DFT results

reaction MoHCp(CO)3* → MoH(CO)3* + (Cp)* on Mo(110)
functional: harmonic transition-state theory on optB88-vdW//rev-vdW-DF2
remark: the same calculation in rev-vdW-DF2 missed its lab check on barriers; it probably has a faster way to split; only an estimate, as no saddle converged; further bonds break past the saddle
log10 of the forward rate constant in s⁻¹ (200 °C): -12.1
log10 of the forward rate constant in s⁻¹ (300 °C): -7.8
log10 of the forward rate constant in s⁻¹ (400 °C): -4.7
log10 of the backward rate constant in s⁻¹ (300 °C, per site at unit coverages): -10.1
log10 of the reaction probability per collision from the gas (300 °C): 0.0

ring-opening reaction of cyclo[C(CH$_{3}$)(NCH$_{3}$)N(CH$_{3}$)Si]* to adsorbed SiC(CH$_{3}$)(NCH$_{3}$)$_{2}$ over Ru(10$\bar{1}$1)
functional: harmonic transition-state theory on rev-vdW-DF2
remark: this method missed its lab check on barriers; a pose with a barely broken bond is lower; only an estimate, as no saddle converged; further bonds break past the saddle
log10 of the forward rate constant in s⁻¹ (200 °C): -9.2
log10 of the forward rate constant in s⁻¹ (300 °C): -5.2
log10 of the forward rate constant in s⁻¹ (400 °C): -2.3